DFT results

Hf2Pt2Co2ZnGa [P-4m2, #115], +2.25% uniaxial strain along [110], other dimensions held; PBEsol; computed band gap Eg 0.0 eV
C6H5FN2 [P-1, #2], at 6 GPa; r2SCAN+D3(BJ) (remark: doubtful); hole effective mass (harmonic mean over directions) 3.205 mₑ
NbRu2Zn [Fm-3m]; r2SCAN+SOC; N(E) within ~0.2 eV of EF 0.829 states/eV per atom
LaPb2BiO6 [R-3, #148]; PBE0@PBE; computed band gap Eg 3.5 eV
chromium titanium aluminum carbide [P63/mmc, #194]; HISS; magnetic moment 0.8 μB per atom
C2H6N10S2 [P-1], at 6 GPa; HSE06+D3(BJ) (remark: without LO-TO splitting); highest Γ-point phonon frequency 3215 cm-1
Hg5Cd2Te7 [R-3m, #166]; WC (remark: doubtful: it includes the strain energy of another functional's geometry); formation energy per atom -0.2 eV atom⁻¹
HfSnS4 [P-3m1], on the lattice of HfTiS4; rVV10; electron effective mass 0.49 mₑ
C9H5N [P-1, #2]; r2SCAN+D3(BJ); distance from carbon to the furthest atom in its first coordination sphere 1.409 Å
RhSi4O10 [P4/ncc]; r2SCAN+rVV10; hole effective mass (harmonic mean over directions) 2.840 mₑ; largest on-site spin moment 1.558 μ_B
Sc8Ge4O [R-3m, #166], at 5 GPa; MACE-MPA-0 (machine-learned potential); average volume per atom 19 A^3/atom
Ag4Sn3Se8 [R-3m]; HSE06; N(E) within ~0.4 eV of EF 0.120 states/eV per atom